Relaxed structures from a DFT study of CCCH2CH2CH(O)CO adsorbed on Ir(100)

They can include metastable forms and reference structures, such as a clean host or a free molecule. Learned potentials proposed many of the starting structures, and made any amorphous part.

A slab (C6H5Ir80O2), relaxed in rev-vdW-DF2 with the first 48 atoms held:
93
Lattice="10.9144 0 0 0 10.9144 0 0 0 25" pbc="T T F"
Ir 0 0 6
Ir 2.729 0 6
Ir 5.457 0 6
Ir 8.186 0 6
Ir 0 2.729 6
Ir 2.729 2.729 6
Ir 5.457 2.729 6
Ir 8.186 2.729 6
Ir 0 5.457 6
Ir 2.729 5.457 6
Ir 5.457 5.457 6
Ir 8.186 5.457 6
Ir 0 8.186 6
Ir 2.729 8.186 6
Ir 5.457 8.186 6
Ir 8.186 8.186 6
Ir 1.364 1.364 7.929
Ir 4.093 1.364 7.929
Ir 6.822 1.364 7.929
Ir 9.55 1.364 7.929
Ir 1.364 4.093 7.929
Ir 4.093 4.093 7.929
Ir 6.822 4.093 7.929
Ir 9.55 4.093 7.929
Ir 1.364 6.822 7.929
Ir 4.093 6.822 7.929
Ir 6.822 6.822 7.929
Ir 9.55 6.822 7.929
Ir 1.364 9.55 7.929
Ir 4.093 9.55 7.929
Ir 6.822 9.55 7.929
Ir 9.55 9.55 7.929
Ir 0 0 9.859
Ir 2.729 0 9.859
Ir 5.457 0 9.859
Ir 8.186 0 9.859
Ir 0 2.729 9.859
Ir 2.729 2.729 9.859
Ir 5.457 2.729 9.859
Ir 8.186 2.729 9.859
Ir 0 5.457 9.859
Ir 2.729 5.457 9.859
Ir 5.457 5.457 9.859
Ir 8.186 5.457 9.859
Ir 0 8.186 9.859
Ir 2.729 8.186 9.859
Ir 5.457 8.186 9.859
Ir 8.186 8.186 9.859
Ir 1.356 1.37 11.826
Ir 4.094 1.375 11.807
Ir 6.827 1.355 11.82
Ir 9.542 1.371 11.832
Ir 1.362 4.091 11.828
Ir 4.088 4.096 11.812
Ir 6.817 4.096 11.801
Ir 9.55 4.102 11.819
Ir 1.368 6.809 11.807
Ir 4.099 6.818 11.802
Ir 6.816 6.833 11.803
Ir 9.549 6.819 11.809
Ir 4.1 9.537 11.813
Ir 9.546 9.541 11.833
Ir 1.363 9.557 11.8
Ir 6.838 9.562 11.843
Ir 5.439 0.009 13.636
Ir 2.744 2.746 13.643
Ir 5.449 2.742 13.633
Ir 8.149 2.766 13.628
Ir 2.738 5.456 13.635
Ir 5.459 5.46 13.631
Ir 8.177 5.468 13.63
Ir 10.907 5.467 13.642
Ir 5.458 8.176 13.64
Ir 8.185 8.164 13.64
Ir 0.098 0.015 13.719
Ir 2.778 0.03 13.696
Ir 8.091 0.033 13.711
Ir 10.883 2.722 13.718
Ir 0.003 8.167 13.728
Ir 2.745 8.171 13.736
C 1.369 9.113 14.85
O 9.547 0.111 15.196
C 1.474 10.465 15.263
C 10.322 2.449 15.673
C 9.831 1.06 16.209
H 1.835 1.263 16.446
O 10.473 3.341 16.48
C 1.381 0.267 16.578
H 8.9 1.255 16.769
C 10.871 0.432 17.152
H 1.997 10.641 17.317
H 10.466 10.369 17.458
H 0.024 1.068 18.047

A slab (C6H5Ir80O2), relaxed in rev-vdW-DF2 with the first 48 atoms held:
93
Lattice="10.9144 0 0 0 10.9144 0 0 0 25" pbc="T T F"
Ir 0 0 6
Ir 2.729 0 6
Ir 5.457 0 6
Ir 8.186 0 6
Ir 0 2.729 6
Ir 2.729 2.729 6
Ir 5.457 2.729 6
Ir 8.186 2.729 6
Ir 0 5.457 6
Ir 2.729 5.457 6
Ir 5.457 5.457 6
Ir 8.186 5.457 6
Ir 0 8.186 6
Ir 2.729 8.186 6
Ir 5.457 8.186 6
Ir 8.186 8.186 6
Ir 1.364 1.364 7.929
Ir 4.093 1.364 7.929
Ir 6.822 1.364 7.929
Ir 9.55 1.364 7.929
Ir 1.364 4.093 7.929
Ir 4.093 4.093 7.929
Ir 6.822 4.093 7.929
Ir 9.55 4.093 7.929
Ir 1.364 6.822 7.929
Ir 4.093 6.822 7.929
Ir 6.822 6.822 7.929
Ir 9.55 6.822 7.929
Ir 1.364 9.55 7.929
Ir 4.093 9.55 7.929
Ir 6.822 9.55 7.929
Ir 9.55 9.55 7.929
Ir 0 0 9.859
Ir 2.729 0 9.859
Ir 5.457 0 9.859
Ir 8.186 0 9.859
Ir 0 2.729 9.859
Ir 2.729 2.729 9.859
Ir 5.457 2.729 9.859
Ir 8.186 2.729 9.859
Ir 0 5.457 9.859
Ir 2.729 5.457 9.859
Ir 5.457 5.457 9.859
Ir 8.186 5.457 9.859
Ir 0 8.186 9.859
Ir 2.729 8.186 9.859
Ir 5.457 8.186 9.859
Ir 8.186 8.186 9.859
Ir 6.836 1.349 11.844
Ir 1.371 1.37 11.814
Ir 4.097 1.363 11.806
Ir 9.539 1.367 11.849
Ir 1.361 4.078 11.818
Ir 4.086 4.103 11.803
Ir 6.809 4.088 11.79
Ir 9.565 4.075 11.813
Ir 1.367 6.816 11.819
Ir 4.088 6.821 11.82
Ir 6.811 6.813 11.81
Ir 9.552 6.826 11.784
Ir 1.369 9.55 11.813
Ir 4.094 9.544 11.814
Ir 6.828 9.563 11.833
Ir 9.543 9.579 11.823
Ir 2.736 0.004 13.633
Ir 5.435 0.001 13.639
Ir 2.755 2.735 13.632
Ir 5.45 2.734 13.63
Ir 8.149 2.776 13.627
Ir 5.453 5.448 13.635
Ir 2.729 5.454 13.639
Ir 2.728 8.19 13.639
Ir 5.452 8.185 13.636
Ir 0.032 0.029 13.711
Ir 0.034 2.798 13.707
Ir 8.171 5.444 13.715
Ir 0.006 5.478 13.718
Ir 0.004 8.229 13.704
Ir 8.18 8.181 13.673
Ir 8.155 10.908 13.754
C 9.527 6.475 14.781
C 9.544 7.799 15.256
C 10.455 0.795 15.459
O 10.661 2.02 15.691
O 8.325 10.754 15.732
C 9.554 0.021 16.419
H 0.313 9.537 16.523
C 9.451 8.327 16.659
H 8.383 8.446 16.909
C 10.211 9.626 16.94
H 9.335 0.69 17.273
H 9.852 7.545 17.327
H 10.316 9.722 18.031

A slab (C6H5Ir80O2), relaxed in rev-vdW-DF2 with the first 48 atoms held:
93
Lattice="10.9144 0 0 0 10.9144 0 0 0 25" pbc="T T F"
Ir 0 0 6
Ir 2.729 0 6
Ir 5.457 0 6
Ir 8.186 0 6
Ir 0 2.729 6
Ir 2.729 2.729 6
Ir 5.457 2.729 6
Ir 8.186 2.729 6
Ir 0 5.457 6
Ir 2.729 5.457 6
Ir 5.457 5.457 6
Ir 8.186 5.457 6
Ir 0 8.186 6
Ir 2.729 8.186 6
Ir 5.457 8.186 6
Ir 8.186 8.186 6
Ir 1.364 1.364 7.929
Ir 4.093 1.364 7.929
Ir 6.822 1.364 7.929
Ir 9.55 1.364 7.929
Ir 1.364 4.093 7.929
Ir 4.093 4.093 7.929
Ir 6.822 4.093 7.929
Ir 9.55 4.093 7.929
Ir 1.364 6.822 7.929
Ir 4.093 6.822 7.929
Ir 6.822 6.822 7.929
Ir 9.55 6.822 7.929
Ir 1.364 9.55 7.929
Ir 4.093 9.55 7.929
Ir 6.822 9.55 7.929
Ir 9.55 9.55 7.929
Ir 0 0 9.859
Ir 2.729 0 9.859
Ir 5.457 0 9.859
Ir 8.186 0 9.859
Ir 0 2.729 9.859
Ir 2.729 2.729 9.859
Ir 5.457 2.729 9.859
Ir 8.186 2.729 9.859
Ir 0 5.457 9.859
Ir 2.729 5.457 9.859
Ir 5.457 5.457 9.859
Ir 8.186 5.457 9.859
Ir 0 8.186 9.859
Ir 2.729 8.186 9.859
Ir 5.457 8.186 9.859
Ir 8.186 8.186 9.859
Ir 1.37 1.362 11.799
Ir 4.101 1.367 11.805
Ir 6.82 1.357 11.8
Ir 9.54 1.355 11.794
Ir 1.378 4.08 11.827
Ir 4.109 4.083 11.811
Ir 6.834 4.088 11.824
Ir 9.549 4.101 11.79
Ir 1.369 6.824 11.817
Ir 6.817 6.819 11.813
Ir 9.555 6.844 11.814
Ir 4.079 9.528 11.826
Ir 1.364 9.558 11.814
Ir 6.815 9.552 11.805
Ir 9.555 9.551 11.818
Ir 4.065 6.802 11.854
Ir 2.73 0.01 13.626
Ir 5.457 0.002 13.634
Ir 10.913 0.02 13.622
Ir 2.738 2.681 13.637
Ir 5.463 2.717 13.636
Ir 5.49 5.454 13.639
Ir 5.475 8.193 13.642
Ir 8.161 8.204 13.629
Ir 8.175 10.912 13.633
Ir 8.172 2.713 13.727
Ir 10.906 2.715 13.71
Ir 0.022 5.472 13.737
Ir 2.815 5.497 13.746
Ir 8.211 5.504 13.733
Ir 2.783 8.222 13.726
Ir 10.844 8.217 13.672
C 9.521 3.684 14.819
C 9.569 5.018 15.284
C 1.381 5.71 15.289
O 1.247 8.114 15.272
O 2.094 4.769 15.775
C 1.087 6.96 16.115
H 9.961 7.656 16.159
C 9.843 5.553 16.667
C 10.565 6.916 16.714
H 1.853 7.037 16.908
H 10.432 4.788 17.205
H 8.887 5.649 17.208
H 10.607 7.255 17.759

A slab (C6H5Ir80O2), relaxed in rev-vdW-DF2 with the first 48 atoms held:
93
Lattice="10.9144 0 0 0 10.9144 0 0 0 25" pbc="T T F"
Ir 0 0 6
Ir 2.729 0 6
Ir 5.457 0 6
Ir 8.186 0 6
Ir 0 2.729 6
Ir 2.729 2.729 6
Ir 5.457 2.729 6
Ir 8.186 2.729 6
Ir 0 5.457 6
Ir 2.729 5.457 6
Ir 5.457 5.457 6
Ir 8.186 5.457 6
Ir 0 8.186 6
Ir 2.729 8.186 6
Ir 5.457 8.186 6
Ir 8.186 8.186 6
Ir 1.364 1.364 7.929
Ir 4.093 1.364 7.929
Ir 6.822 1.364 7.929
Ir 9.55 1.364 7.929
Ir 1.364 4.093 7.929
Ir 4.093 4.093 7.929
Ir 6.822 4.093 7.929
Ir 9.55 4.093 7.929
Ir 1.364 6.822 7.929
Ir 4.093 6.822 7.929
Ir 6.822 6.822 7.929
Ir 9.55 6.822 7.929
Ir 1.364 9.55 7.929
Ir 4.093 9.55 7.929
Ir 6.822 9.55 7.929
Ir 9.55 9.55 7.929
Ir 0 0 9.859
Ir 2.729 0 9.859
Ir 5.457 0 9.859
Ir 8.186 0 9.859
Ir 0 2.729 9.859
Ir 2.729 2.729 9.859
Ir 5.457 2.729 9.859
Ir 8.186 2.729 9.859
Ir 0 5.457 9.859
Ir 2.729 5.457 9.859
Ir 5.457 5.457 9.859
Ir 8.186 5.457 9.859
Ir 0 8.186 9.859
Ir 2.729 8.186 9.859
Ir 5.457 8.186 9.859
Ir 8.186 8.186 9.859
Ir 1.367 1.369 11.823
Ir 4.082 1.354 11.826
Ir 6.822 1.371 11.806
Ir 9.56 1.362 11.828
Ir 1.373 4.087 11.801
Ir 4.099 4.101 11.809
Ir 6.817 4.089 11.806
Ir 9.54 4.079 11.797
Ir 1.372 6.805 11.823
Ir 4.099 6.826 11.835
Ir 6.819 6.818 11.832
Ir 9.539 6.821 11.783
Ir 6.822 9.548 11.819
Ir 1.371 9.557 11.815
Ir 4.085 9.556 11.839
Ir 9.552 9.574 11.811
Ir 5.48 0.008 13.637
Ir 8.166 0.017 13.634
Ir 0.005 2.745 13.628
Ir 2.734 2.742 13.63
Ir 5.457 2.734 13.637
Ir 8.176 2.728 13.636
Ir 2.731 5.432 13.645
Ir 5.456 5.449 13.64
Ir 10.909 8.192 13.648
Ir 2.812 0.011 13.718
Ir 10.852 0.008 13.683
Ir 8.171 5.442 13.726
Ir 10.905 5.435 13.706
Ir 2.703 8.201 13.696
Ir 5.47 8.189 13.653
Ir 8.199 8.231 13.744
C 9.522 6.446 14.794
O 1.346 10.765 15.22
C 9.646 7.769 15.264
C 1.8 8.333 15.55
C 1.272 9.674 16.141
H 10.168 10.391 16.245
O 1.896 7.377 16.303
C 9.957 8.274 16.646
C 10.747 9.591 16.74
H 1.997 9.915 16.941
H 10.505 7.469 17.165
H 9.007 8.415 17.19
H 10.805 9.861 17.805

A slab (C6H5Ir80O2), relaxed in rev-vdW-DF2 with the first 48 atoms held:
93
Lattice="10.9144 0 0 0 10.9144 0 0 0 25" pbc="T T F"
Ir 0 0 6
Ir 2.729 0 6
Ir 5.457 0 6
Ir 8.186 0 6
Ir 0 2.729 6
Ir 2.729 2.729 6
Ir 5.457 2.729 6
Ir 8.186 2.729 6
Ir 0 5.457 6
Ir 2.729 5.457 6
Ir 5.457 5.457 6
Ir 8.186 5.457 6
Ir 0 8.186 6
Ir 2.729 8.186 6
Ir 5.457 8.186 6
Ir 8.186 8.186 6
Ir 1.364 1.364 7.929
Ir 4.093 1.364 7.929
Ir 6.822 1.364 7.929
Ir 9.55 1.364 7.929
Ir 1.364 4.093 7.929
Ir 4.093 4.093 7.929
Ir 6.822 4.093 7.929
Ir 9.55 4.093 7.929
Ir 1.364 6.822 7.929
Ir 4.093 6.822 7.929
Ir 6.822 6.822 7.929
Ir 9.55 6.822 7.929
Ir 1.364 9.55 7.929
Ir 4.093 9.55 7.929
Ir 6.822 9.55 7.929
Ir 9.55 9.55 7.929
Ir 0 0 9.859
Ir 2.729 0 9.859
Ir 5.457 0 9.859
Ir 8.186 0 9.859
Ir 0 2.729 9.859
Ir 2.729 2.729 9.859
Ir 5.457 2.729 9.859
Ir 8.186 2.729 9.859
Ir 0 5.457 9.859
Ir 2.729 5.457 9.859
Ir 5.457 5.457 9.859
Ir 8.186 5.457 9.859
Ir 0 8.186 9.859
Ir 2.729 8.186 9.859
Ir 5.457 8.186 9.859
Ir 8.186 8.186 9.859
Ir 1.357 1.365 11.795
Ir 4.092 1.374 11.796
Ir 6.829 1.366 11.799
Ir 9.547 1.361 11.802
Ir 1.362 4.093 11.805
Ir 4.091 4.099 11.823
Ir 6.819 4.093 11.808
Ir 9.556 4.085 11.792
Ir 4.089 6.819 11.829
Ir 6.812 6.832 11.81
Ir 9.553 6.815 11.818
Ir 1.37 9.533 11.819
Ir 6.815 9.546 11.823
Ir 4.088 9.556 11.814
Ir 9.549 9.552 11.81
Ir 1.392 6.807 11.856
Ir -0.001 0.008 13.632
Ir 2.721 0.022 13.619
Ir 5.455 0.034 13.618
Ir 8.195 0.018 13.633
Ir 2.72 2.692 13.624
Ir 5.456 2.716 13.629
Ir 8.194 2.717 13.625
Ir 10.912 2.724 13.628
Ir 10.895 5.439 13.634
Ir 10.895 8.194 13.643
Ir 8.207 5.408 13.714
Ir 2.644 8.226 13.702
Ir 8.219 8.237 13.739
Ir 2.663 5.477 13.756
Ir 5.532 8.264 13.751
Ir 5.45 5.413 13.858
C 6.927 6.35 14.83
C 6.901 7.686 15.274
O 4.05 8.235 15.262
C 4.077 5.794 15.36
O 3.305 4.873 15.809
C 4.103 7.124 16.158
C 6.491 8.116 16.645
H 6.247 9.188 16.642
H 3.158 7.133 16.728
C 5.293 7.266 17.141
H 7.331 7.971 17.347
H 5.644 6.253 17.396
H 4.917 7.723 18.068
